Calculations on MoCl5 adsorbed on a full inhibitor layer of aniline (bound by aniline → C6H6N* + ½ H2; 1.9 per nm²) on Ru(0001) (clean surface) (1.57 nm² surface unit cell) with r²SCAN+rVV10 (remark: the inhibitors move aside, over an unknown barrier) yield a shortest distance from the molecule's Mo to the surface's Ru of 2.48 Å, a z-position of the precursor Mo relative to the top heavy atom of the undisturbed layer of 0.0 Å and a total Bader charge of the adsorbed molecule of -1.41 e.